DFT results

formula; symmetry; method; remark; energy relative to the Pca21 structure [meV/atom]
anatase HfO2; I41/amd; r²SCAN; doubtful: it includes the strain energy of another functional's geometry; 17.18